DFT results

With LAK on r2SCAN geometries, we obtain for a Zn atom (bonded to 4 O; 3.30 Å from the defect) at an O vacancy holding one H (charge +1; as H on metal; the missing O was bonded to 2 Ga and 1 Zn; nearest metals Ga at 1.6 Å, Ga at 2.0 Å, Zn at 2.5 Å, Zn at 3.1 Å and Zn at 3.3 Å) in amorphous Ga-Zn oxide (Ga:Zn = 1:1) (remark: such values missed their lab check; a learned potential made the glass) a QCC C_Q for Zn-67 of -30.0 MHz.

Calculations on a Zn atom (bonded to 4 O at 1.95 to 2.09 Å) in amorphous indium zinc oxide with an atomic In:Zn ratio of 1:2 (defect-free, melt-quenched sample 3) with r2SCAN with semicore states (remark: such values missed their lab check; a learned potential made the glass) yield a QCC C_Q for Zn-67 of 23.1 MHz.

With LAK on r2SCAN geometries, we obtain for a Zn atom (bonded to 4 O; 2.34 Å from the defect) at an O vacancy with one H 2.4 Å away (charge -1; as H on metal; the missing O was bonded to 2 In, 1 Ga and 1 Zn; the metals nearest to the vacant site are In at 1.7 Å, Ga at 1.9 Å, Zn at 2.3 Å, In at 2.6 Å and Zn at 3.4 Å) in non-crystalline In–Ga–Zn oxide with [In]:[Ga]:[Zn] = 1:3:6 (remark: such values missed their lab check; a learned potential made the glass; it may ionize in a larger cell; metals trap two of the electrons, and in HSE06 such forms are almost never as stable as charge +1) a QCC C_Q for Zn-67 of 40.5 MHz.

Calculations on a Zn atom (bonded to 4 O; 3.50 Å from the defect) at an O vacancy holding one H (charge -1; as H on metal; the missing O was bonded to 2 In and 1 Ga; nearest metals In at 1.9 Å, Ga at 1.9 Å, In at 2.4 Å, Zn at 2.6 Å and Zn at 3.3 Å) in non-crystalline In–Ga–Zn oxide with [In]:[Ga]:[Zn] = 2:1:3 with HSE06 on r2SCAN geometries (remark: such values missed their lab check; a learned potential made the glass; it may ionize in a larger cell; metals trap two of the electrons, and in HSE06 such forms are almost never as stable as charge +1; the sign means little, as η is near 1) yield a QCC C_Q for Zn-67 of -23.3 MHz.

With r2SCAN meta-GGA, we obtain for a Zn atom (bonded to 4 O; 3.32 Å from the defect) at interstitial H (charge -1; as H on metal; nearest metals Zn at 1.7 Å, Zn at 1.7 Å, Ga at 2.9 Å, Zn at 3.2 Å and Zn at 3.2 Å) in amorphous gallium zinc oxide with an atomic Ga:Zn ratio of 1:5 (remark: such values missed their lab check; a learned potential made the glass; usually not the lowest form at this charge) a QCC C_Q for Zn-67 of 18.9 MHz and a quadrupolar asymmetry of 0.82.

Calculations on a Zn atom (bonded to 5 O; 3.92 Å from the defect) at an O vacancy holding two H (charge 0; as two H on metals; the missing O was bonded to 2 In and 2 Zn; nearest metals Zn at 1.9 Å, In at 2.2 Å, In at 2.5 Å, Zn at 2.7 Å and Zn at 3.6 Å) in amorphous indium zinc oxide with an atomic In:Zn ratio of 1:5 with r2SCAN meta-GGA (remark: such values missed their lab check; a learned potential made the glass) yield a QCC C_Q for Zn-67 of 7.4 MHz and a quadrupolar asymmetry of 0.53.

With r2SCAN meta-GGA, we obtain for a Zn atom (bonded to 4 O; 3.72 Å from the defect) (the higher in coupling of 2 such) at interstitial H (charge -1; as a hydroxyl; nearest metals Ga at 2.3 Å, Ga at 2.5 Å, Ga at 2.5 Å, Zn at 3.0 Å and Zn at 3.5 Å) in amorphous gallium zinc oxide with an atomic Ga:Zn ratio of 1:2 (remark: such values missed their lab check; a learned potential made the glass; metals trap two of the electrons, and in HSE06 such forms are almost never as stable as charge +1) a QCC C_Q for Zn-67 of 30.4 MHz and a quadrupolar asymmetry of 0.19.

Calculations on a Zn atom (bonded to 4 O; 3.28 Å from the defect) at interstitial H (charge +1; as a hydroxyl; nearest metals Ga at 2.3 Å, Zn at 2.6 Å, Zn at 2.6 Å, Ga at 3.1 Å and Zn at 3.1 Å) in amorphous gallium zinc oxide with an atomic Ga:Zn ratio of 2:1 with LAK on r2SCAN geometries (remark: such values missed their lab check; a learned potential made the glass) yield a QCC C_Q for Zn-67 of 22.5 MHz.